DFT results

With r²SCAN, we obtain for MoTaS4 in R3m an electronic DOS in a window of about ±0.4 eV centered on the Fermi energy of 0.333 states/eV per atom.
With r²SCAN+SOC, we obtain for a neutral vacancy on the Sb sublattice (VSb) in Rh6HfSb in P4/mmm (cell size N_atoms = 32) an electronic DOS in a window of about ±0.4 eV centered on the Fermi energy of 0.784 states/eV per atom.
With HSE, we obtain for a neutral vacancy on the Zn sublattice (v_Zn) in ZnPd2V in P4/mmm (cell size N_atoms = 32) an electronic DOS in a window of about ±0.4 eV centered on the Fermi energy of 0.469 states/eV per atom.
Calculations on a neutral O vacancy in SrAgO2 in P4/mmm (32-atom cell) with HSE yield an electronic DOS in a window of about ±0.4 eV centered on the Fermi energy of 0.125 states/eV per atom.
Calculations on GaBa2Si3 in Fmmm with WC yield an electronic DOS in a window of about ±0.4 eV centered on the Fermi energy of 0.494 states/eV per atom.
Calculations on Al3Ni4Hf in P4/mmm with LDA yield an electronic DOS in a window of about ±0.4 eV centered on the Fermi energy of 0.531 states/eV per atom.
With r²SCAN, we obtain for an Ag-for-Cu substitution (AgCu) in Al3CuY2 in P3m1 (1 out of 4) an electronic DOS in a window of about ±0.4 eV centered on the Fermi energy of 0.443 states/eV per atom.
With r²SCAN, we obtain for a neutral Nb vacancy (site 1 of 2) in Nb4ZnAlC2 in P-6m2 (32-atom cell) an electronic DOS in a window of about ±0.4 eV centered on the Fermi energy of 0.404 states/eV per atom.
With r²SCAN+rVV10, we obtain for a neutral vacancy on the O sublattice (VO) (site 2 of 2) in RuHfPb2O6 in I4/m (cell size N_atoms = 30) an electronic DOS in a window of about ±0.4 eV centered on the Fermi energy of 0.215 states/eV per atom, a spin polarization P close to the Fermi level of -97.40 %, a cell spin magnetic moment of 6 μ_B and a maximum spin magnetic moment on a single atom of 1.531 μ_B.
With r²SCAN+SOC, we obtain for a Te-for-S substitution (TeS) in Zr2S in P-3m1 (1 out of 9) an electronic DOS in a window of about ±0.4 eV centered on the Fermi energy of 0.436 states/eV per atom.
With GGA-PBEsol, we obtain for a neutral vacancy on the Au sublattice (VAu) (next to 2 Ag, 2 Au and 8 Pd) in AgAu2Pd4 in P1 (cell size N_atoms = 28) an electronic DOS in a window of about ±0.4 eV centered on the Fermi energy of 1.106 states/eV per atom.
Calculations on neutral B at an interstitial site (B_i) in AgZrHf2N in P4/mmm (cell size N_atoms = 30) with vdW-DF yield an electronic DOS in a window of about ±0.4 eV centered on the Fermi energy of 0.517 states/eV per atom.
Calculations on a Ga-for-Ru substitution (GaRu) in RuB2 in Pmmn (1 out of 8) with r²SCAN yield an electronic DOS in a window of about ±0.4 eV centered on the Fermi energy of 0.257 states/eV per atom.
With HSE, we obtain for ScY3La2Te6 in P-1 an electronic DOS in a window of about ±0.4 eV centered on the Fermi energy of 0.553 states/eV per atom.
Calculations on CuSc2Y in Cmcm with vdW-DF2 yield an electronic DOS in a window of about ±0.4 eV centered on the Fermi energy of 1.222 states/eV per atom.
With rMS-RPBEl, we obtain for Li2MgIrO4 in P2/m an electronic DOS in a window of about ±0.4 eV centered on the Fermi energy of 0.391 states/eV per atom, a spin polarization P close to the Fermi level of -42.33 % and a maximum spin magnetic moment on a single atom of 0.556 μ_B.
With LDA, we obtain for CuAl2-type In2Ag an electronic DOS in a window of about ±0.4 eV centered on the Fermi energy of 0.388 states/eV per atom.
With HISS, we obtain for a neutral P vacancy (next to 1 P and 4 Re) in Re3P4 in P-1 (35-atom cell) an electronic DOS in a window of about ±0.4 eV centered on the Fermi energy of 0.268 states/eV per atom.
Calculations on AlCoIrTi in F-43m with r²SCAN yield an electronic DOS in a window of about ±0.4 eV centered on the Fermi energy of 0.295 states/eV per atom, a spin polarization P close to the Fermi level of 96.39 % and a maximum spin magnetic moment on a single atom of 1.286 μ_B.
With GGA-PBEsol, we obtain for a Pd-for-Pt substitution (PdPt) (site 1 of 2) in Pt3Nb in I4/mmm (with 6.67% palladium) an electronic DOS in a window of about ±0.4 eV centered on the Fermi energy of 0.544 states/eV per atom.
Calculations on Mo substituting for Ti in Heusler TiCo2Al in Fm-3m (1 in 8) with GGA-PBEsol yield an electronic DOS in a window of about ±0.4 eV centered on the Fermi energy of 0.582 states/eV per atom, a spin polarization P close to the Fermi level of 40.84 %, a cell spin magnetic moment of 9.927 μ_B and a maximum spin magnetic moment on a single atom of 0.748 μ_B.
With r²SCAN, we obtain for a Zr-for-W substitution (ZrW) (site 5 of 6) in MoW12Ta3 in C2/m (1 out of 36) an electronic DOS in a window of about ±0.4 eV centered on the Fermi energy of 0.412 states/eV per atom.
Calculations on Hf substituting for Y (8-fold site) in Y5Si3 in P63/mcm (1 in 20) with r²SCAN+SOC yield an electronic DOS in a window of about ±0.4 eV centered on the Fermi energy of 0.595 states/eV per atom.
Calculations on substitutional Nb (NbPt) in fcc Pt (with 3.7% niobium) with r²SCAN yield an electronic DOS in a window of about ±0.4 eV centered on the Fermi energy of 1.246 states/eV per atom.
With BEEF-vdW, we obtain for a Ga-for-Al substitution (GaAl) (next to 4 Al and 8 Pt) in Al3CuPt4 in C2/m (1 out of 12) an electronic DOS in a window of about ±0.4 eV centered on the Fermi energy of 0.274 states/eV per atom.
With GGA-PBEsol, we obtain for Sc3Sb2Te in C2/m an electronic DOS in a window of about ±0.4 eV centered on the Fermi energy of 0.403 states/eV per atom.
With BEEF-vdW, we obtain for VPdNi4 in F-43m an electronic DOS in a window of about ±0.4 eV centered on the Fermi energy of 1.049 states/eV per atom.
With r²SCAN, we obtain for a neutral vacancy on the Y sublattice (VY) in Rh4YSi2 in P42/mnm (cell size N_atoms = 28) an electronic DOS in a window of about ±0.4 eV centered on the Fermi energy of 0.688 states/eV per atom.
Calculations on a neutral native B interstitial (B_i) in Pt3CaB in P-31m (cell size N_atoms = 30) with r²SCAN yield an electronic DOS in a window of about ±0.4 eV centered on the Fermi energy of 0.318 states/eV per atom.
Calculations on a Nb-for-Ta substitution (NbTa) (site 1 of 2) in MoTa2Zr2C5 in Cm (1 out of 6) with GGA-PBEsol yield an electronic DOS in a window of about ±0.4 eV centered on the Fermi energy of 0.304 states/eV per atom.
Calculations on Hf substituting for La in LaPtGe3 in I4mm (1 in 5) with r²SCAN yield an electronic DOS in a window of about ±0.4 eV centered on the Fermi energy of 0.286 states/eV per atom.
Calculations on neutral H at an interstitial site (H_i) in Ir12Hf3Sc in P4/mmm (cell size N_atoms = 32) with r²SCAN yield an electronic DOS in a window of about ±0.4 eV centered on the Fermi energy of 0.732 states/eV per atom.